DFT results

r2SCAN+rVV10 gives Cl at the S position in orthorhombic Ti7As2S2 (space group #44) (1 in 6) an energy of substitution of 2.32 eV.